Simulation summary

DFT-r2SCAN predicts that orthorhombic Sr$_{5}$La intermetallic (#38) has a minimum Sr–Sr interatomic distance of 4.06 Å and a minimum Sr–La interatomic distance of 4.15 Å.

DFT-r2SCAN gives Fr2TlF4 (I4/mmm) a minimum Tl–F interatomic distance of 2.35 Å and a minimum Fr–F interatomic distance of 3.01 Å.

r2SCAN+rVV10 gives orthorhombic NaPSe$_{4}$ (#40) a minimum P–Se interatomic distance of 2.16 Å and a minimum Na–Se interatomic distance of 2.82 Å.

DFT-r2SCAN predicts that β-Mg3As2 (P-3m1) has a minimum Mg–As interatomic distance of 2.60 Å.

r2SCAN+U gives monoclinic copper ruthenium tantalum oxide (CuRuTaO$_{6}$) (#7) a minimum Ru–O interatomic distance of 1.90 Å, a minimum Ta–O interatomic distance of 1.92 Å and a minimum Cu–O interatomic distance of 1.97 Å.

DFT-r2SCAN predicts that monoclinic HfZrTiNi$_{3}$PdAs$_{4}$ (#6) has a minimum Ni–As interatomic distance of 2.34 Å, a minimum Pd–As interatomic distance of 2.49 Å, a minimum Ti–As interatomic distance of 2.50 Å, a minimum Hf–Ni interatomic distance of 2.69 Å and a minimum Zr–As interatomic distance of 2.73 Å.

DFT-r2SCAN gives hexagonal SmZnTl intermetallic (#194) a minimum Zn–Tl interatomic distance of 2.69 Å and a minimum Sm–Zn interatomic distance of 3.30 Å.

r2SCAN+U gives InCrCl2F (P4/mmm) a minimum Cr–F interatomic distance of 1.96 Å, a minimum Cr–Cl interatomic distance of 2.61 Å and a minimum In–Cl interatomic distance of 3.26 Å.